When MoCr₇ (I4/mmm) is calculated with hybrid DFT (HSE06), the volume is 11.7 Å³ per atom.

When In₃B₂As₅ (Imm2) is calculated with PET-MAD-S 1.6 (machine-learned potential), the volume is 21.5 Å³ per atom.

When Ta₃NbCo₄Ge₄ (P-43m) (ε_[110] = +0.5%, uniaxial) is calculated with MACE-MPA-0+D3(BJ) (machine-learned potential), the volume is 15.3 Å³ per atom.

We ran DFT (r2SCAN) on CaMn₂As₂ (P2₁/m) (remark: doubtful) and found that its volume is 20.4 Å³ per atom.

When Ba₂MgCdAu₄Zn₄ (C2/m) is calculated with PET-OMat-S (machine-learned potential), the volume is 23.4 Å³ per atom.

When Mg₂HfTiN₄ (P2/m) is calculated with hybrid DFT (HSE06), the volume is 10.5 Å³ per atom.

We ran DFT (r2SCAN) on HfTaNi₄Si₄ (Cmmm) and found that its volume is 13.0 Å³ per atom.

We ran PET-OMAD-S (machine-learned potential) on AlInTe₂ (P4/mmm) and found that its volume is 26.7 Å³ per atom.

We ran optB88-vdW on CaZrPt2 (P4/mmm) and found that its volume is 20.6 Å³ per atom.

We ran DFT (r2SCAN) on Cu₂ZnSiSSe₃ (Cm) ((001) plane strained biaxially by -0.8%) and found that its volume is 20.1 Å³ per atom.

When SnCdSe₂ (P6₃mc) is calculated with DFT (LDA), the volume is 27.4 Å³ per atom.

We ran hybrid DFT (HSE06) on Zn₂InPN₄ (I-4) and found that its volume is 11.6 Å³ per atom.